Calculated properties

Crystal & Space group & Functional & ΔHf [eV atom⁻¹] \\
\hline
Pd6PbTe2 & I4mm & r2SCAN & -0.3 \\
Al4 C2 S1 Se1 & I4̄ & r2SCAN & -0.6 \\
F6 Hf1 V1 & Fm3̄m & r2SCAN & -3.7 \\
F6 Fe1 Sn1 & P1̄ & r2SCAN+U & -2.7 \\
Cd1 Hf7 O16 Sr1 & R3 & r2SCAN & -3.5 \\
1T-TiSeS & P3m1 & optB86b-vdW & -1.3 \\
Fe8 Ir1 & R3̄ & r2SCAN & -0.1 \\
CuAu-ordered InAlAs₂ & - & HSE06 & -0.5 \\
Ag8 Hg16 In7 Nb1 Se32 & P1 & r2SCAN+rVV10 & -0.3 \\
Ni1 Rh3 & I4/mmm & PBEsol & 0.0 \\
Sb2TeS6 & C2/m & r2SCAN+D4 & -0.1 \\
Cu1 In1 S5 Zn3 & C222₁ & HSE06 & -0.8 \\
Hf15VO32 & P1 & r2SCAN & -3.7 \\
N16 Rh1 Y7 Zr8 & P1̄ & PBEsol & -1.8 \\
Ti₂CH & R3̄m & r2SCAN & -0.8 \\
Ca1 Ni1 O3 & P6₃/mmc & r2SCAN+U & -1.8 \\